Formula, System, Theory, Remark, "Infrared intensity (per cell, field normal to the surface) [km/mol]"
otherwise uncovered (001) face of silicon in its 2×1 reconstruction, "band of the wag of SiH2 bonded to Ge and Si (one mode per cell) at the reacting site before the step SiH2* → SiH* + H* (bridging neighbouring atoms of two dimers in one row (Si and Ge)), 2.4 nm² cell", r2SCAN+rVV10, "not checked against measurements; this method's intensities are noisy on Si and Ge, and weak ones by twofold or more", 0.4
low-cristobalite SiO₂(101) (single-silanol coverage: 4.9 nm⁻²), "band of the O-H stretch of weakly hydrogen-bonded OH bonded to Si (one mode per cell) at the reacting site before the step O-H* + RuCp2 → O-Ru(C5H5)* + CpH, 1.6 nm² cell", rev-vdW-DF2, not checked against measurements, 17